Calculated properties

We ran DFT-PBEsol on Ti3GeO8 (P3m1, #156) (remark: doubtful) and found that its average distance d_avg from Ge to the 4 nearest atoms is 1.743 Å.

We ran DFT-PBEsol on Ge2Si3 (Cm) and found that its average distance d_avg from Ge to the 4 nearest atoms is 2.424 Å.

When GeSi7 (C2/m, #12) is calculated with DFT-r2SCAN, the average distance d_avg from Ge to the 4 nearest atoms is 2.391 Å.

When SnGeSi2O8 (C2, #5) is calculated with DFT-PBE (remark: doubtful), the average distance d_avg from Ge to the 4 nearest atoms is 1.770 Å.

We ran DFT-PBE on InScGe2O7 (C2, #5) and found that its average distance d_avg from Ge to the 4 nearest atoms is 1.773 Å.

We ran DFT-r2SCAN on Ge2CSi3N8 (Pm, #6) and found that its average distance d_avg from Ge to the 4 nearest atoms is 1.828 Å and its average distance d_avg from C to the 4 nearest atoms is 1.569 Å.

We ran DFT-PBE on Mg14SiGeN12 (I222, #23) and found that its average distance d_avg from Ge to the 4 nearest atoms is 1.862 Å.

We ran DFT-PBEsol on Li4Sn3GeN4O4 (P1) and found that its average distance d_avg from Ge to the 4 nearest atoms is 1.845 Å.

When SnGe2Si9 (Cm, #8) is calculated with DFT-r2SCAN, the average distance d_avg from Ge to the 4 nearest atoms is 2.431 Å.

We ran DFT-r2SCAN on Au2K6Si5Ge3 (Pm, #6) and found that its average distance d_avg from Ge to the 4 nearest atoms is 2.567 Å and its average distance d_avg from Si to the 4 nearest atoms is 2.492 Å.

We ran DFT-PBE on Ni2CoSiGe5 (Imm2, #44) and found that its average distance d_avg from Ge to the 4 nearest atoms is 2.465 Å.

When Si8GeC5Sn2 (Cm, #8) is calculated with DFT-PBE, the average distance d_avg from Ge to the 4 nearest atoms is 2.264 Å and the average distance d_avg from C to the 4 nearest atoms is 2.036 Å.